With r²SCAN, we obtain for trigonal Pa₂AsON [P3m1, #156] an absorption of a small sphere in water (400 to 700 nm) of 11 μm²/μm³ and an absorption of a small sphere in water (700 to 1350 nm) of 7.6 μm²/μm³. With r²SCAN, we obtain for orthorhombic CaYAg₄ [Cmmm, #65] an absorption of a small sphere in water (400 to 700 nm) of 24 μm²/μm³ and an absorption of a small sphere in water (700 to 1350 nm) of 7.9 μm²/μm³. With r²SCAN+rVV10, we obtain for orthorhombic FrZnSbTe₃ [Cmcm, #63] an absorption of a small sphere in water (400 to 700 nm) of 12 μm²/μm³ and an absorption of a small sphere in water (700 to 1350 nm) of 2.4 μm²/μm³. With r²SCAN, we obtain for monoclinic Mg₂PdSn₂ [C2/m, #12] an absorption of a small sphere in water (400 to 700 nm) of 14 μm²/μm³ and an absorption of a small sphere in water (700 to 1350 nm) of 5.6 μm²/μm³.